r2SCAN gives Co7Ge2 (P-3m1) a density of 9.10 g cm⁻³, an energy above the lowest-energy combination of other phases of 43 meV atom⁻¹, a crystal binding energy relative to isolated atoms of 4.54 eV per atom and a density of states at the Fermi level of 0.71 per eV per atom.
r2SCAN+rVV10 predicts that CsTi6InSnBi4 (#160) has a maximum atomic magnetic moment μ_max of 0.57 μ_B, a saturation magnetic polarisation Js of 0.01 T, an absolute spin polarisation at the Fermi level of 1 % and an energy gain of the FM state over the most stable alternative spin configuration of -12 meV per magnetic atom.
HSE06 gives SrBiO3 (R-3) a calculated direct band gap of 2.08 eV.
r2SCAN gives Cu3MnS4 (#215) (remark: the magnetic order is undecided) a maximum atomic magnetic moment μ_max of 2.30 μ_B, a saturation magnetic polarisation Js of 0.00 T and an energy gain of the FM state over the most stable alternative spin configuration of -4 meV per magnetic atom.
r2SCAN+rVV10 gives La4Ge3 (#220) a mean E_vac for a set of vacancies of 2.56 eV.
r2SCAN predicts that SrPtO3 (P63cm) has a density of 7.84 g cm⁻³, an energy above the lowest-energy combination of other phases of 17 meV atom⁻¹ and a crystal binding energy relative to isolated atoms of 4.90 eV per atom.
r2SCAN+rVV10 predicts that Na2Sr3LaCuZn4Si5 (#160) has a shear elastic modulus of 37 GPa and an E of 88 GPa.
r2SCAN+rVV10 gives Ba3SrTe2Se2 (#166) a B0 of 37 GPa.
r2SCAN predicts that K2Mg4TiF14 (#12) has a magnetic moment per atom of 0.00 μB/atom.
r2SCAN+rVV10 gives CsNiGe2Te6 (#149) a shear elastic modulus of 10 GPa and an E of 26 GPa.
r2SCAN+rVV10 predicts that CsPaAs2 (#166) has a B0 of 44 GPa.
an estimate of Ce³⁺'s light (r2SCAN+U ΔSCF and a learned potential's force constants, scaled to measurement) predicts that perovskite cesium calcium hydride has an estimated Eem (Ce³⁺, 5d→4f) of 2.14 eV.